Simulation summary

According to PBEsol ΔSCF on r2SCAN geometries, a vacancy of O next to a vacancy of Zn in InGaZnO4 [P2/m] (Ga and Zn ordered in rows, charge 0, on the O site with 2 Ga at 1.88 to 2.15 Å and 2 Zn at 1.97 Å, atom: Zn with 4 O at 1.92 to 2.13 Å, 2.2 Å from the defect) (remark: such values missed their lab check, which had only other elements) has a binding-energy shift of the Zn 2p photoemission peak from its position in the defect-free material of 0.85 eV.